trigonal NbRu2Zr3N6 [P3m1]; vdW-DF3-opt1; density of electronic states g(E) within roughly 0.4 eV on either side of the Fermi level 0.255 states/eV per atom
Ba2Br5 [Ibam], -2.25% biaxial strain in the (001) plane; rev-vdW-DF2; density of electronic states g(E) within roughly 0.4 eV on either side of the Fermi level 0.314 states/eV per atom; E_strain 6.255 meV atom⁻¹; half-trace of the in-plane stress tensor (compression negative) -1.389 GPa
La3Bi6SbAs2 [C2/m], +1% biaxial strain in the (010) plane, other dimensions held; optB88-vdW; density of electronic states g(E) within roughly 0.4 eV on either side of the Fermi level 0.602 states/eV per atom
tetragonal InZnZr2 [P4/mmm]; rev-vdW-DF2; density of electronic states g(E) within roughly 0.4 eV on either side of the Fermi level 0.829 states/eV per atom